Au2GeS3 (Cmc21) by r2SCAN and r2SCAN+rVV10 -> highest polar LO phonon frequency 423 cm-1